| Formula | Case | Functional | Remark | Gallium-71 quadrupolar coupling C_Q [MHz] | EFG tensor asymmetry |
|---|---|---|---|---|---|
| In-Ga-O in the amorphous phase (In:Ga at. ratio 1:5) | Ga atom (neighbours O at 1.85, 1.85 and 1.87 Å; H at 1.54 Å; nearest metal Ga at 3.04 Å; 1.54 Å from the defect) at an O vacancy holding one H (charge -1; as H on metal; the missing O was bonded to 1 In and 2 Ga; nearest metals Ga at 1.6 Å, Ga at 2.0 Å, In at 2.2 Å, Ga at 3.3 Å and Ga at 3.3 Å) | DFT-r2SCAN | such values missed their lab check; a learned potential made the glass; metals trap two of the electrons, and in HSE06 such forms are almost never as stable as charge +1 | -22.0 | 0.41 |